{"compound": "(112̄0)-oriented Sc₃O surface", "space_group": "P6₃22", "system": "5.6 Å film", "method": "HSE06", "remark": "doubtful: it includes the strain energy of another functional's geometry", "surface formation energy [J m-2]": 1.47}